Q: What does DFT (PBE) give for Ti₂VTa₂C₅ (space group #166) (-0.75% biaxial strain in the (0001) plane) (remark: doubtful: the k-mesh, or the interpolation on it, may be too coarse)?
A: The D(E) averaged from about 0.2 eV below to about 0.2 eV above E_F is 0.331 states/eV per atom.

Task: estimate the DFT (PBEsol) result for vacancy-ordered double perovskite Rb2SnBr6 (space group Fm-3m) (at 3 GPa) (remark: doubtful).
Answer: average high-frequency dielectric constant 4.302 and n_avg (long-wavelength limit, mean over directions) 2.074

Q: What does DFT (PBE) give for ordered InP₀.₈₇₅As₀.₁₂₅ (space group #146)?
A: The formation energy is -0.1 eV per atom.

Q: What does MACE-MPA-0+D3(BJ) (machine-learned potential) give for Sc2InGaO6 (space group P-6m2)?
A: The elastic tensor component C44 is 80.31 GPa, the ν_H is 0.333, the isotropic aggregate V_P is 7.053 km/s, the transverse wave speed c_T in a polycrystalline solid is 3.528 km/s and the Debye temperature from elastic wave velocities is 512.0 K.

Q: What does DFT (PBEsol) give for GeZr₃C₃Sn (space group #156) (at 6 GPa)?
A: The cell volume per atom is 17 Å^3/atom.

Q: What does DFT-LDA give for ordered In₀.₁₂₅Ga₀.₇₅Al₀.₁₂₅N (space group #8)?
A: The calculated band gap is 1.5 eV.

Task: estimate the DFT (PBEsol) result for an isolated sheet of WSeTe (remark: doubtful).
Answer: conduction band minimum below the vacuum level 3.9 eV

Task: estimate the DFT (PBE) result for GaAl3N4 (space group P3m1) (-1% biaxial strain in the (0001) plane).
Answer: cell volume per atom 11 Å^3/atom